a free-standing (101) film of 6 cation layers cut from tetragonal (P42/nmc) ZrO2, indexed on a 3.6 × 3.6 × 5.2 Å cell, bare, doped with 2 Lu for Zr and 1 O vacancy per 45 Å² cell, dopants in the second cation layer | r2SCAN+rVV10 (remark: not checked against measurements) | solution energy of Lu taking up bixbyite Lu₂O₃ and giving off monoclinic ZrO₂: -0.415 eV per Lu | Δ(E_vac,near − E_vac,far) on doping (faces near to and far from the dopants): -0.96 eV
freestanding rutile-type TiO₂ (P42/mnm) nanosheet with (110) faces and a thickness of 6 cation layers, Lu-doped on Ti sites in a 2×1 cell, 2 Lu and 1 O vacancy per 38 Å² cell, bare, dopants in the outermost cation layer | LDA on r2SCAN+rVV10 geometries (remark: not checked against measurements) | solution energy (taking up bixbyite Lu2O3 and giving off rutile TiO2): 0.551 eV per Lu | Δ(E_vac,near − E_vac,far) on doping (faces near to and far from the dopants): -0.52 eV
a free-standing (10-10) film of 6 cation layers cut from wurtzite (P63mc) AlN, 3×2 cell, bare, doped with 1 Lu for Al per 92 Å² cell, dopants in the middle layers | PBEsol on r2SCAN+rVV10 geometries (remark: not checked against measurements) | solution energy (taking up rock-salt LuN and giving off wurtzite AlN): 1.646 eV per Lu | absolute change on doping in the vacuum-level difference between the two faces: 0.06 eV
freestanding HfO₂ membrane with (001) faces and 6 cation layers, derived from the monoclinic P21/c polymorph, unpassivated slab, 2×1 in-plane supercell, 2 Lu in place of Hf and 1 missing O per 53 Å², dopants in the second cation plane | r2SCAN+rVV10 (remark: not checked against measurements; includes a move of the O vacancy to the surface) | solution energy of Lu taking up bixbyite Lu₂O₃ and giving off monoclinic HfO₂: 0.324 eV per Lu | Δ(E_vac,near − E_vac,far) on doping (faces near to and far from the dopants): -1.07 eV